Crystal & Symmetry & Method & Density of electronic states at ε_F [per eV per atom] \\
\hline
Sc4Sb2N & I4/mmm & r²SCAN & 0.76 \\